First-principles data

r²SCAN gives the complex formed by a substitutional titanium impurity at the magnesium site and a substitutional gallium impurity at the magnesium site (TiMg–GaMg) in rock-salt MgO (lowest formation energy configuration for each q) (remark: the supercell may bias an open shell's anisotropy; not checked against measurements) a slope of the formation energy with tensile biaxial strain in the (001) plane (charge -1, Fermi level at the valence band top, minimum over orientations) of -236 meV/%, a slope of the formation energy with tensile biaxial strain in the (001) plane (charge -1, Fermi level at the valence band top, maximum over orientations) of -204 meV/%, a slope of the formation energy with tensile strain under uniaxial stress along [110] (charge -1, Fermi level at the valence band top, minimum over orientations) of -150 meV/% and a slope of the formation energy with tensile strain under uniaxial stress along [110] (charge -1, Fermi level at the valence band top, maximum over orientations) of -44 meV/%.
DD-r2SCAN gives the complex formed by a substitutional antimony impurity at the tin site and a substitutional aluminum impurity at the tin site (SbSn–AlSn) in rutile SnO2 (lowest formation energy configuration for each q) (remark: the supercell may bias an open shell's anisotropy; not checked against measurements) a slope of the formation energy with tensile biaxial strain in the (001) plane (charge +1, Fermi level at the valence band top) of 136 meV/%, a slope of the formation energy with tensile strain under uniaxial stress along [100] (charge +1, Fermi level at the valence band top, minimum over orientations) of 25 meV/% and a slope of the formation energy with tensile strain under uniaxial stress along [100] (charge +1, Fermi level at the valence band top, maximum over orientations) of 29 meV/%.
HSE gives the complex formed by an aluminum vacancy and a substitutional germanium impurity at the aluminum site (VAl–GeAl) in α-Al2O3 (lowest formation energy configuration for each q) (remark: the supercell may bias an open shell's anisotropy; not checked against measurements) a slope of the formation energy with tensile biaxial strain in the (001) plane (charge -1, Fermi level at the valence band top) of -126 meV/%, a slope of the formation energy with tensile strain under uniaxial stress along [100] (charge -1, Fermi level at the valence band top, minimum over orientations) of -56 meV/% and a slope of the formation energy with tensile strain under uniaxial stress along [100] (charge -1, Fermi level at the valence band top, maximum over orientations) of -32 meV/%.
HSE gives the complex formed by a substitutional boron impurity at the silicon site and a substitutional aluminum impurity at the silicon site (BSi–AlSi) in orthorhombic Si2N2O [Cmc21] (lowest formation energy configuration for each q) (remark: the supercell may bias an open shell's anisotropy; not checked against measurements) a slope of the formation energy with tensile biaxial strain in the (001) plane (charge 0) of 58 meV/% and a slope of the formation energy with tensile strain under uniaxial stress along [100] (charge 0) of 18 meV/%.
HSEsol predicts that the complex formed by an oxygen vacancy and a substitutional hafnium impurity at the yttrium site (VO–HfY) in cubic Y2O3 [Ia-3] (lowest formation energy configuration for each q) (remark: the supercell may bias an open shell's anisotropy; not checked against measurements) has a slope of the formation energy with tensile biaxial strain in the (001) plane (charge 0, minimum over orientations) of 38 meV/%, a slope of the formation energy with tensile biaxial strain in the (001) plane (charge 0, maximum over orientations) of 48 meV/%, a slope of the formation energy with tensile strain under uniaxial stress along [110] (charge 0, minimum over orientations) of -5 meV/% and a slope of the formation energy with tensile strain under uniaxial stress along [110] (charge 0, maximum over orientations) of 42 meV/%.
HSEsol predicts that the complex formed by a lithium interstitial defect and a substitutional gallium impurity at the silicon site (Li_i–Ga_Si) in α-quartz SiO2 [P3221] (lowest formation energy configuration for each q) (remark: the supercell may bias an open shell's anisotropy; not checked against measurements) has a slope of the formation energy with tensile biaxial strain in the (001) plane (charge +1, Fermi level at the valence band top) of -56 meV/%, a slope of the formation energy with tensile strain under uniaxial stress along [100] (charge +1, Fermi level at the valence band top, minimum over orientations) of -38 meV/% and a slope of the formation energy with tensile strain under uniaxial stress along [100] (charge +1, Fermi level at the valence band top, maximum over orientations) of -5 meV/%.
HSE gives Mg on Zr's site next to Nb on Zr's site in monoclinic ZrO2 [P21/c] (in its lowest form at each charge) (remark: the pair may not be bound; the supercell may bias an open shell's anisotropy; not checked against measurements) a slope of the formation energy with tensile biaxial strain in the (001) plane (charge -3, Fermi level at the valence band top) of -134 meV/% and a slope of the formation energy with tensile strain under uniaxial stress along [100] (charge -3, Fermi level at the valence band top) of -120 meV/%.
r²SCAN predicts that the complex formed by a substitutional zinc impurity at the copper site and a substitutional chlorine impurity at the oxygen site (ZnCu–ClO) in cuprite (Cu2O) (lowest formation energy configuration for each q) (remark: the supercell may bias an open shell's anisotropy; not checked against measurements) has a slope of the formation energy with tensile biaxial strain in the (001) plane (charge +1, Fermi level at the valence band top, minimum over orientations) of -56 meV/%, a slope of the formation energy with tensile biaxial strain in the (001) plane (charge +1, Fermi level at the valence band top, maximum over orientations) of 15 meV/%, a slope of the formation energy with tensile strain under uniaxial stress along [110] (charge +1, Fermi level at the valence band top, minimum over orientations) of -13 meV/% and a slope of the formation energy with tensile strain under uniaxial stress along [110] (charge +1, Fermi level at the valence band top, maximum over orientations) of 6 meV/%.
DD-r2SCAN predicts that the complex formed by an oxygen self-interstitial and a substitutional molybdenum impurity at the indium site (O_i–Mo_In) in bixbyite In2O3 [Ia-3] (lowest formation energy configuration for each q) (remark: the supercell may bias an open shell's anisotropy; not checked against measurements) has a slope of the formation energy with tensile biaxial strain in the (001) plane (charge 0, minimum over orientations) of -25 meV/%, a slope of the formation energy with tensile biaxial strain in the (001) plane (charge 0, maximum over orientations) of -11 meV/%, a slope of the formation energy with tensile strain under uniaxial stress along [110] (charge 0, minimum over orientations) of -42 meV/% and a slope of the formation energy with tensile strain under uniaxial stress along [110] (charge 0, maximum over orientations) of 35 meV/%.
DD-r2SCAN predicts that C on O's site next to W on Hf's site in monoclinic HfO2 [P21/c] (in its lowest form at each charge) (remark: the supercell may bias an open shell's anisotropy; not checked against measurements) has a slope of the formation energy with tensile biaxial strain in the (001) plane (charge -2, Fermi level at the valence band top) of -100 meV/% and a slope of the formation energy with tensile strain under uniaxial stress along [100] (charge -2, Fermi level at the valence band top) of -135 meV/%.
HSE predicts that Mg on Si's site next to P on Si's site in beta-Si3N4 [P63/m] (in its lowest form at each charge) (remark: the supercell may bias an open shell's anisotropy; not checked against measurements) has a slope of the formation energy with tensile biaxial strain in the (001) plane (charge 0) of -156 meV/%, a slope of the formation energy with tensile strain under uniaxial stress along [100] (charge 0, minimum over orientations) of -75 meV/% and a slope of the formation energy with tensile strain under uniaxial stress along [100] (charge 0, maximum over orientations) of -13 meV/%.
DD-r2SCAN predicts that the complex formed by a substitutional tungsten impurity at the hafnium site and a substitutional silicon impurity at the hafnium site (WHf–SiHf) in ordered Hf0.5Zr0.5O2 [Pc] (ordered alloy, ground-state structure in each charge state) (remark: the supercell may bias an open shell's anisotropy; not checked against measurements) has a slope of the formation energy with tensile biaxial strain in the (001) plane (charge +1, Fermi level at the valence band top) of -49 meV/% and a slope of the formation energy with tensile strain under uniaxial stress along [100] (charge +1, Fermi level at the valence band top) of -88 meV/%.
HSE predicts that the complex formed by a substitutional iron impurity at the gallium site and a substitutional calcium impurity at the gallium site (FeGa–CaGa) in beta-Ga2O3 [C2/m] (lowest formation energy configuration for each q) (remark: the supercell may bias an open shell's anisotropy; not checked against measurements) has a slope of the formation energy with tensile biaxial strain in the (001) plane (charge +1, Fermi level at the valence band top) of -171 meV/% and a slope of the formation energy with tensile strain under uniaxial stress along [100] (charge +1, Fermi level at the valence band top) of -25 meV/%.
DD-r2SCAN gives the complex formed by a substitutional titanium impurity at the hafnium site and a substitutional boron impurity at the silicon site (TiHf–BSi) in tetragonal HfSiO4 [I41/amd] (lowest formation energy configuration for each q) (remark: the pair may not be bound; the supercell may bias an open shell's anisotropy; not checked against measurements) a slope of the formation energy with tensile biaxial strain in the (001) plane (charge -2, Fermi level at the valence band top) of 82 meV/%, a slope of the formation energy with tensile strain under uniaxial stress along [100] (charge -2, Fermi level at the valence band top, minimum over orientations) of 32 meV/% and a slope of the formation energy with tensile strain under uniaxial stress along [100] (charge -2, Fermi level at the valence band top, maximum over orientations) of 46 meV/%.